SiH2I2 adsorbed on the silicon-terminated (112) face of tetragonal MoSi2 already covered with 14.5 fluorine atoms per square nanometer, in-plane cell area 1.24 nm²
functional: rev-vdW-DF2
remark: the surface itself rearranges; an adsorbed state may be short-lived; the layer has a lower arrangement that the search missed; may include a further rebuilding of the surface
longest intra-adsorbate I-Si bond length: 2.46 Å
longest intra-adsorbate Si-H bond length: 1.49 Å

SiH2I2 adsorbed on Co/Si-terminated CoSi(100) precovered with 13.7 Si per nm², 1.17 nm² cell
functional: rev-vdW-DF2
longest intra-adsorbate I-Si bond length: 2.47 Å
Si-H bond length of the adsorbed species: 1.49 Å